Formula & Symmetry & Method & Formation energy [eV per atom] \\
\hline
Ba2Sr2Hg3O7 & R-3m & r2SCAN meta-GGA & -1.95 \\
La2Co5 & R-3m & r2SCAN meta-GGA & -0.02 \\
TaSCl3 & C2/m & r²SCAN+rVV10 & -1.44 \\
La3Eu4Rh4Te5 & R-3m & DFT (PBE) & -1.25 \\
Ti2NiP2 & Pmn21 & DFT (PBEsol) & -1.17 \\
UIr2BeSi & P4/nmm & r2SCAN meta-GGA & -0.77 \\
TaNiB & Pnma & DFT (PBE) & -0.64 \\
Ti8N & P-3m1 & DFT (PBE) & -0.41 \\